## CdCl2, sheet, two layers, parallel, Cl over Cd
LDA results
calculated min. direct gap: 3.647 eV

## Cd2ZnHgS2Se2 (Pm), 1 + 1 superlattice
HSE06 results
calculated energy gap: 1.13 eV

## InGaN2 (Cm)
PBEsol results
volumetric mass density: 6.609 g/cm3
mean nearest-neighbor separation: 2.000 Å
lattice parameter a: 12.34 Å
b: 3.349 Å
unit cell dimension c: 5.843 Å
lattice angle β of the conventional cell: 117.8 degrees

## Ta2W2GeSi7 (Imm2), 1 + 1 superlattice
PBEsol results
E_form: -0.43 eV/atom

## AlInB2Sb4 (P-4m2), 1 + 1 superlattice
PBE+D3(BJ) results
Debye temperature ΘD from the average sound velocity: 286.4 K

## ZrTiSe4 (P-3m1), 1 + 1 superlattice
LDA results
N(E) within ~0.4 eV of EF: 0.287 states/eV per atom

## ScVAl2Sb2 (F222)
r2SCAN results
N(E) within ~0.4 eV of EF: 0.545 states/eV per atom

## WS2, sheet, two layers, turned 180°, S over W
rev-vdW-DF2 results
IP: 5.55 eV

## Ge4S3Se4Te (P3m1)
rev-vdW-DF2 results
calculated energy gap: 0.00 eV

## TiWCo4Al2 (P4/mmm), 2 + 2 superlattice
PBE results
net magnetic moment μ: 0.48 Bohr magnetons per atom

## HfVO4 (P-42_1m), 2 + 2 superlattice
PBEsol results
E_form: -2.87 eV/atom

## AlIn2GaN4 (Cm), 1 + 1 superlattice
PBE results
hole effective mass (harmonic mean over directions): 0.280 m0